Mg2AgAlS4 [I-42m, tetragonal], zinc atom occupying a magnesium lattice site, substituted fraction x = 1/10; optB88-vdW; calculated largest spacing between adjacent energy levels near the Fermi level: 2.352 eV; calculated energy of the lowest unoccupied state relative to the highest occupied state: 2.352 eV